DFT results

- amorphous SiO2 film surface with an areal OH density of 4.1/nm², HfCl4 adsorbed on a full inhibitor layer of (dimethylamino)dimethyl(3,3,3-trifluoropropyl)silane (bound by SiMe2(C2H4CF3)(NMe2) + H* → SiC5H10F3* + C2H7N; 2.1 per nm²), less one molecule per cell,, 1.45 nm² of surface per supercell: r²SCAN+rVV10 (remark: not checked against measurements; one patch of a glass that a learned potential made; the slab has a lower form) molecular adsorption energy (negative if bound) -0.92 eV
- amorphous HfO2 with no terminating surface groups, tetrakis(tert-butoxo)hafnium adsorbed, 1.19 nm² of surface per supercell: ωB97M-V//r²SCAN+rVV10 (remark: not checked against measurements; crowded by its periodic images; one patch of a glass that a learned potential made) molecular adsorption energy (negative if bound) -4.06 eV
- bare Ru(0001), H2 adsorbed on a full inhibitor layer of isopropanol (bound by iPrOH → C3H7O* + ½ H2; 3.8 per nm²), 1.57 nm² cell: RPBE//r²SCAN+rVV10 (remark: r2SCAN+rVV10 missed its lab check on layers' densities and losses; the adsorbed molecule has a nearly broken bond) molecular adsorption energy (negative if bound) 0.06 eV
- clean W(110), Mo(CO)6 adsorbed on a full inhibitor layer of trimethoxy(phenyl)silane (bound by SiPh(OMe)3 → SiC9H13O3* + ½ H2; 1.3 per nm²), less one molecule per cell,, 1.48 nm² of surface per supercell: rev-vdW-DF2//r²SCAN+rVV10 (remark: not checked against measurements; the adsorbed molecule has taken so much charge that it has all but reacted) molecular adsorption energy (negative if bound) -4.59 eV
- amorphous Al2O3 film surface with an areal OH density of 7.2/nm², trimethylindium adsorbed on a full inhibitor layer of (dimethylamino)trimethylsilane (bound by SiMe3(NMe2) + H* → SiC3H9* + C2H7N; 2.7 per nm²), 1.11 nm² of surface per supercell: rev-vdW-DF2//r²SCAN+rVV10 (remark: not checked against measurements; one patch of a glass that a learned potential made; the slab has a lower form) molecular adsorption energy (negative if bound) -0.60 eV
- clean Cu(111), bis(ethylcyclopentadienyl)ruthenium adsorbed on a full inhibitor layer of imidazole (bound by imidazole → C3H3N2* + ½ H2; 6.1 per nm²), less one molecule per cell,, 1.48 nm² of surface per supercell: rev-vdW-DF2//r²SCAN+rVV10 (remark: not checked against measurements) molecular adsorption energy (negative if bound) -0.61 eV
- hydroxylated hexagonal La2O3(0001) slab with a surface OH concentration of 10.0 nm⁻², MoCl5 adsorbed on a full inhibitor layer of aniline (bound by aniline + OH* → C6H6N* + H2O; 3.3 per nm²), less one molecule per cell,, 1.20 nm² of surface per supercell: optB88-vdW//r²SCAN+rVV10 (remark: not checked against measurements; the adsorbed precursor is ionized, so this holds only at about one per cell; the slab has a lower form; the surface has many forms, and lower ones may exist) molecular adsorption energy (negative if bound) -1.43 eV
- TiN (100), bare, hydridodimethylaluminium adsorbed on a full inhibitor layer of aniline (bound by aniline → C6H6N* + ½ H2; 4.5 per nm²), 1.78 nm² of surface per supercell: rev-vdW-DF2//r²SCAN+rVV10 (remark: not checked against measurements) molecular adsorption energy (negative if bound) -0.46 eV
- bare C54-TiSi2(001), (1-ethyl-1,4-cyclohexadiene)(ethylbenzene)ruthenium adsorbed, 1.57 nm² cell: RPBE//r²SCAN+rVV10 (remark: not checked against measurements; the adsorbed molecule has a nearly broken bond; the slab has a lower form) molecular adsorption energy (negative if bound) -1.37 eV
- hydroxylated monoclinic ZrO2(-111), with 4.5 bridging OH per nm², carrying the product of Ru(C6H6)(chd) → Ru(C6H6)* + chd, H2 adsorbed, 1.33 nm² of surface per supercell: r²SCAN+rVV10 (remark: not checked against measurements) molecular adsorption energy (negative if bound) -0.18 eV
- β-Si3N4(0001) with 6.0 Si-H and 6.0 NH per nm², (cyclopentadienyl)tris(dimethylamido)hafnium adsorbed, 1.50 nm² cell: r²SCAN+rVV10 (remark: not checked against measurements) molecular adsorption energy (negative if bound) -0.77 eV
- (0001) facet of wurtzite-type ZnO bearing 5.6 bridging hydroxyl (OH) groups per square nanometer, (cyclopentadienyl)tris(dimethylamido)hafnium adsorbed, 1.08 nm² of surface per supercell: HSE06-D3(BJ)//r²SCAN+rVV10 (remark: not checked against measurements; a lower, reacted state exists; includes a rearrangement of the surface; the adsorbed molecule has a nearly broken bond; the polar slab has an unscreened field) molecular adsorption energy (negative if bound) -2.36 eV